Simulation summary

Compound & Space group & System & Theory & Result \\
\hline
InBiO4 & Cmmm & +0.75% biaxial strain in the (001) plane & PBEsol & cell volume per atom 14 Å3/atom \\
Sn3Pt2S8Se2 & P3m1 & under uniaxial strain of -1.5% in the [11-20] direction, other dimensions fixed & r2SCAN+rVV10+SOC & strain energy 2.459 meV per atom; applied uniaxial stress (σ > 0 for tension) -2.432 GPa \\
ZrPdGe2 & P4/nmm & - & SevenNet-l3i5 (machine-learned potential) & formation enthalpy -0.7 eV atom⁻¹ \\
Ag2SiS3 & Cc & at 4 GPa & HSE06 & theoretical smallest direct gap 2.786 eV \\